DFT results

MnTiBa2O6 (P4/mmm) was studied in TPSS (remark: not the ground state), where its largest local spin magnetic moment μ_spin equals 2.496 Bohr magnetons.
delta2-MoN (-0.8% (10-10) biaxial strain) was studied in GGA-PBEsol, where its near-Fermi-level density of states (DOS, window half-width ≈ 0.2 eV) equals 0.457 states/eV per atom, its Fermi-surface average of vF equals 7.138 10⁵ m/s, its energy difference ΔE with respect to the unstrained lattice equals 3.282 meV per atom and its mean in-plane stress (negative in compression) equals -6.557 GPa.
SnCd3Se3Te (Pmmm) was studied in DFT-LDA, where its calculated electronic band gap equals 0.00 eV.
Experiment gives unstrained TiO2 (anatase, I41/amd) a band gap of 3.2 eV (bulk value). anatase TiO2 (I41/amd) (-3% biaxial strain in the (110) plane) was studied in GFN1-xTB (tight binding), where its calculated electronic band gap equals 1.62 eV.